First-principles data

Task: estimate the scalar-relativistic PBE0 result for an isolated Si⁰–Y⁰ atom pair (lowest-lying state found, central collision (b = 0), energy in the centre-of-mass frame) (remark: not checked against measurements).
Answer: minimum internuclear distance at a collision energy of 1 eV 1.868 Å, minimum internuclear distance at a collision energy of 3 eV 1.762 Å, minimum internuclear distance at a collision energy of 10 eV 1.552 Å, minimum internuclear distance at a collision energy of 30 eV 1.311 Å, minimum internuclear distance at a collision energy of 100 eV 1.029 Å and minimum internuclear distance at a collision energy of 300 eV 0.752 Å

Task: estimate the scalar-relativistic MP2 result for an isolated Rh⁰–Xe⁰ atom pair (lowest-lying state found, central collision (b = 0), energy in the centre-of-mass frame) (remark: not checked against measurements).
Answer: minimum internuclear distance at a collision energy of 1000 eV 0.720 Å and minimum internuclear distance at a collision energy of 3000 eV 0.520 Å

Q: What does scalar-relativistic CCSD(T) give for an isolated Li⁰–Au⁰ atom pair (lowest-lying state found, central collision (b = 0), energy in the centre-of-mass frame) (remark: not checked against measurements)?
A: The minimum internuclear distance at a collision energy of 1 eV is 1.520 Å, the minimum internuclear distance at a collision energy of 3 eV is 1.425 Å, the minimum internuclear distance at a collision energy of 10 eV is 1.237 Å, the minimum internuclear distance at a collision energy of 30 eV is 1.013 Å, the minimum internuclear distance at a collision energy of 100 eV is 0.756 Å and the minimum internuclear distance at a collision energy of 300 eV is 0.545 Å.

Q: What does scalar-relativistic Hartree-Fock give for an isolated Rb⁰–Hg⁰ atom pair (lowest-lying state found, central collision (b = 0), energy in the centre-of-mass frame) (remark: not checked against measurements)?
A: The minimum internuclear distance at a collision energy of 1 eV is 2.849 Å, the minimum internuclear distance at a collision energy of 3 eV is 2.401 Å, the minimum internuclear distance at a collision energy of 10 eV is 1.934 Å, the minimum internuclear distance at a collision energy of 30 eV is 1.566 Å, the minimum internuclear distance at a collision energy of 100 eV is 1.231 Å and the minimum internuclear distance at a collision energy of 300 eV is 0.971 Å.

Q: What does scalar-relativistic ωB97M-V give for an isolated Hf⁰–Ta⁰ atom pair (lowest-lying state found, central collision (b = 0), energy in the centre-of-mass frame) (remark: not checked against measurements; lacks spin-orbit coupling, which matters here)?
A: The minimum internuclear distance at a collision energy of 1 eV is 1.877 Å, the minimum internuclear distance at a collision energy of 3 eV is 1.788 Å, the minimum internuclear distance at a collision energy of 10 eV is 1.627 Å, the minimum internuclear distance at a collision energy of 30 eV is 1.430 Å and the minimum internuclear distance at a collision energy of 100 eV is 1.189 Å.

Q: What does scalar-relativistic CCSD(T) give for an isolated pair of neutral P and Rb atoms (lowest electronic state found, head-on collision, by centre-of-mass energy) (remark: not checked against measurements)?
A: The minimum internuclear distance at a collision energy of 1000 eV is 0.521 Å and the minimum internuclear distance at a collision energy of 3000 eV is 0.343 Å.

Q: What does scalar-relativistic ωB97M-V give for an isolated C⁰–Mn⁰ atom pair (lowest-lying state found, central collision (b = 0), energy in the centre-of-mass frame) (remark: not checked against measurements)?
A: The minimum internuclear distance at a collision energy of 1 eV is 1.236 Å, the minimum internuclear distance at a collision energy of 3 eV is 1.175 Å, the minimum internuclear distance at a collision energy of 10 eV is 1.050 Å, the minimum internuclear distance at a collision energy of 30 eV is 0.891 Å, the minimum internuclear distance at a collision energy of 100 eV is 0.699 Å and the minimum internuclear distance at a collision energy of 300 eV is 0.521 Å.

Q: What does scalar-relativistic MP2 give for an isolated pair of neutral O and Sb atoms (lowest electronic state found, head-on collision, by centre-of-mass energy) (remark: not checked against measurements)?
A: The minimum internuclear distance at a collision energy of 1000 eV is 0.4705 Å and the minimum internuclear distance at a collision energy of 3000 eV is 0.3035 Å.

Q: What does scalar-relativistic PBE0 give for an isolated O⁰–Cs⁰ atom pair (lowest-lying state found, central collision (b = 0), energy in the centre-of-mass frame) (remark: not checked against measurements)?
A: The minimum internuclear distance at a collision energy of 1000 eV is 0.4766 Å and the minimum internuclear distance at a collision energy of 3000 eV is 0.3106 Å.

Task: estimate the scalar-relativistic CCSD(T) result for an isolated P⁰–Rh⁰ atom pair (lowest-lying state found, central collision (b = 0), energy in the centre-of-mass frame) (remark: not checked against measurements).
Answer: minimum internuclear distance at a collision energy of 1000 eV 0.538 Å and minimum internuclear distance at a collision energy of 3000 eV 0.3671 Å

Q: What does scalar-relativistic CCSD(T) give for an isolated pair of neutral H and In atoms (lowest electronic state found, head-on collision, by centre-of-mass energy) (remark: not checked against measurements)?
A: The minimum internuclear distance at a collision energy of 1000 eV is 0.1993 Å and the minimum internuclear distance at a collision energy of 3000 eV is 0.1067 Å.

Q: What does scalar-relativistic Hartree-Fock give for an isolated Ar⁰–Os⁰ atom pair (lowest-lying state found, central collision (b = 0), energy in the centre-of-mass frame) (remark: not checked against measurements; lacks spin-orbit coupling, which matters here)?
A: The minimum internuclear distance at a collision energy of 1 eV is 2.550 Å, the minimum internuclear distance at a collision energy of 3 eV is 2.081 Å, the minimum internuclear distance at a collision energy of 10 eV is 1.704 Å, the minimum internuclear distance at a collision energy of 30 eV is 1.395 Å and the minimum internuclear distance at a collision energy of 100 eV is 1.086 Å.